Formula & Space group & System & Method & Result \\
\hline
RuAgCu$_2$ & Pmm2 & - & r2SCAN & volume per atom 14 Å3/atom \\
Ti2Rh & I4/mmm & -3.6% biaxial strain in the (001) plane, other dimensions held & PBEsol & average v$_F$ 4.940 10⁵ m/s; total energy per atom referenced to zero strain 55.81 meV atom⁻¹; mean in-plane stress σ$_∥$ (positive = tensile) -18.10 GPa \\
PbGe2Si2 & R3m & - & r²SCAN-L & electronic density of states near the Fermi level (within about 0.2 eV) 0.056 states/eV per atom \\
Mg7ZnO8 & Cmmm & - & PBEsol & formation energy from the elements -2.6 eV atom⁻¹ \\